chromium molybdenum silicide (Cr2MoSi) in Ama2, no. 40
functional: LDA
remark: doubtful: it includes the strain energy of another functional's geometry
ΔH_mix relative to Cr3Si (Pm-3n) and Mo3Si (Pm-3n): 58.90 meV atom⁻¹